DFT results

| compound | symmetry | method | result |
|---|---|---|---|
| CsK4Ba | P-3m1 | revTPSS | crystal density 1.51 g cm⁻³; DOS(EF) 1.10 per eV per atom |
| Li₄Ag₃Se | Cmcm, no. 63 | r²SCAN | crystal density 5.29 g cm⁻³; decomposition energy ΔEd (compound minus competing phases) 47 meV per atom; atomisation energy per atom 2.76 eV per atom; DOS(EF) 0.17 per eV per atom |
| Sc3Rh4Al | P4/mmm | r²SCAN | crystal density 7.61 g cm⁻³; decomposition energy ΔEd (compound minus competing phases) 23 meV per atom; atomisation energy per atom 5.77 eV per atom; DOS(EF) 0.26 per eV per atom |
| Ti₇NbN₈ | P6₃/mmc, no. 194 | r²SCAN | crystal density 5.82 g cm⁻³; decomposition energy ΔEd (compound minus competing phases) 3 meV per atom; atomisation energy per atom 6.70 eV per atom; DOS(EF) 0.44 per eV per atom |